trigonal Mg3 Pb3 S1 Se5 (space group P3m1, #156), under +1.5% shear between [0001] and [1-100]
functional: HSE06
mean distance to the nearest neighbour: 2.819 Å
shortest distance from Pb to its first shell of neighbours: 2.965 Å
longest distance from Pb to its first shell of neighbours: 3.075 Å

B19 TiPt (space group Pmma, #51), +2% (100) biaxial strain, out-of-plane dimension fixed
functional: r²SCAN
mean distance to the nearest neighbour: 2.754 Å
shortest distance from Pt to its first shell of neighbours: 2.754 Å
longest distance from Pt to its first shell of neighbours: 2.960 Å

monoclinic ordered SnS0.75Te0.25 (space group C2/m, #12), at the lattice parameters of Ge4S3Te
functional: r²SCAN
mean distance to the nearest neighbour: 2.730 Å
mean distance from the Sn site to its 6 nearest neighbours: 2.790 Å

hexagonal Co5 Cu2 Ru1 (space group P-6m2, #187), under +1.12% shear between [11-20] and [0001]
functional: PBEsol
mean distance to the nearest neighbour: 2.449 Å
shortest distance from Co to its first shell of neighbours: 2.404 Å
longest distance from Co to its first shell of neighbours: 2.548 Å

tetragonal ordered Hf0.75Zr0.25Fe (space group P4/mmm, #123), under +2.25% shear between [110] and [001]
functional: r²SCAN
mean distance to the nearest neighbour: 2.674 Å
shortest distance from Zr to its first shell of neighbours: 2.693 Å
longest distance from Zr to its first shell of neighbours: 2.758 Å

gamma-bismuth pyrostannate, +2% (110) biaxial strain, out-of-plane dimension fixed
functional: HSE06
mean distance to the nearest neighbour: 2.147 Å
shortest distance from Bi to its first shell of neighbours: 2.322 Å
longest distance from Bi to its first shell of neighbours: 2.653 Å

Ti7Mo6 (space group R-3m), +1.5% biaxial strain in the (0001) plane, other dimensions held
functional: r²SCAN
mean distance to the nearest neighbour: 2.685 Å
shortest distance from Ti to its first shell of neighbours: 2.426 Å
longest distance from Ti to its first shell of neighbours: 3.261 Å

cubic BeTe (beryllium telluride) (space group F-43m, #216), +1.6% (111) biaxial strain, out-of-plane dimension fixed
functional: HSE06
mean distance to the nearest neighbour: 2.449 Å
shortest distance from Be to its first shell of neighbours: 2.449 Å
longest distance from Be to its first shell of neighbours: 2.469 Å